First-principles data

1. Ba3ZnPtO6 (R-3c, no. 167), small electron polaron: r2SCAN energy gain upon self-trapping 1.22 eV, Ec − Et 2.57 eV, distortion energy E_dist 1.35 eV